DFT results

Compound	Space group	Case	Method	Remark	Result
AgCu7	P2/m	neutral Cu vacancy (site 1 of 5), 32-atom cell, Cu-rich	r2SCAN+D4	-	defect formation enthalpy ΔHf 1.3 eV
Pb₆S₄SeTe	Cm	neutral sulfur vacancy (site 2 of 4), 36-atom cell, chemical potentials of the pure elements	HSE06	doubtful: it includes the strain energy of another functional's geometry	defect formation enthalpy ΔHf 2.1 eV
Mo₃Re₂S₁₀	Cm	atomically thin sheet, number of layers: 2	BEEF-vdW	-	electron affinity (EA) 4.6 eV
Ga₂Se₂Te	I4₁md	-	MGGAC	-	theoretical largest eigenvalue gap in the neighborhood of the Fermi level 2.701 eV; theoretical E_LUMO − E_HOMO 2.701 eV